First-principles data

compound; case; theory; remark; result
OH-terminated amorphous SiO₂ (4.1 OH nm⁻²); "etch step (*O)2SiF2 + CH2F2(g) → (*O)SiF3 + *OCH2F (CH2F2 breaking the Si-O back bond; once the site has reacted with 1 HF), at the Si that starts bonded to F at 1.57, F at 1.58, O at 1.60 and O at 1.61 Å, whose 1.61 Å bond breaks, 1.45 nm² cell"; r²SCAN+rVV10; "one patch of a glass that a learned potential made; one site of one small amorphous model; the surface is metastable, as it has a lower form"; "length of the new Si-F bond in the product 1.58 Å; length of the new O-C bond in the product 1.40 Å"
Si(111) covered by 1 ML Cl (one per top Si atom); etch step (*Si)3SiCl + HF(g) → (*Si)2SiClF + *SiH (HF breaking the Si-Si back bond), 1.15 nm² cell; r²SCAN+rVV10; other bonds change too; "length of the new Si-F bond in the product 1.61 Å; length of the new Si-H bond in the product 1.51 Å"